Calculated properties

aqueous-phase reaction of HF₂⁻ with SiH₂(OH)-SiF₃ (Si cluster model) that breaks the Si-Si bond, 3 added explicit waters, c(etchant) = 1 mol/L, along the associative path
functional: ωB97M-V/SMD//B3LYP-D4
remark: this method missed its lab check
in vacuo electronic energy contribution to the free energy of activation at 25 °C: -120.9 kJ/mol
ΔΔG‡_solv (continuum model, 25 °C): 83.4 kJ/mol
zero-point component ΔE_ZPE of the Gibbs activation energy at 25 °C: 7.7 kJ/mol
thermal enthalpy part of the Gibbs energy barrier at 25 °C: 0.2 kJ/mol
-TΔS term in the Gibbs free energy barrier at 25 °C: 51.7 kJ/mol

gaseous Mg(tBu)Cl, name: (tert-butyl)chloromagnesium
functional: ωB97M-V//ωB97X-D3(BJ)
Mg-centred 3s character of the orbital holding the additional electron in the structurally relaxed anion: 51 %
C-centred 2p character of the orbital holding the additional electron in the structurally relaxed anion: 10 %
excess-electron MO fraction outside the free atoms' occupied AO shells (optimized anion): 28 %
excess-electron orbital RMS radius (optimised anion): 2.6 Å

5-layer stack of MoS2 in AbA BcB CaC AbA CaC stacking, stacking order: bottom → top, anions: uppercase
functional: r2SCAN+rVV10
remark: not checked against measurements
change in average atomic-site electrostatic potential from layer 1 to layer 2 (numbered from the bottom up): -46.9 mV
2D electron density gained by layer 2 from layer 1 beneath it: 1.68 ×10¹² cm⁻²
change in average atomic-site electrostatic potential from layer 2 to layer 3 (numbered from the bottom up): -56.1 mV
2D electron density gained by layer 3 from layer 2 beneath it: 1.77 ×10¹² cm⁻²
change in average atomic-site electrostatic potential from layer 3 to layer 4 (numbered from the bottom up): -55.5 mV
2D electron density gained by layer 4 from layer 3 beneath it: 1.78 ×10¹² cm⁻²

a-In-Zn-O (cation ratio In:Zn = 1:5), Zn atom (bonded to 4 O; 3.64 Å from the defect) at an O vacancy (charge +2; the missing O was bonded to 4 Zn; nearest metals Zn at 2.0 Å, Zn at 2.4 Å, Zn at 2.4 Å, Zn at 2.5 Å and Zn at 3.2 Å)
functional: LAK on r2SCAN geometries
remark: such values missed their lab check; a learned potential made the glass; includes a lasting rearrangement of the glass
⁶⁷Zn quadrupole coupling constant (C_Q): 23.5 MHz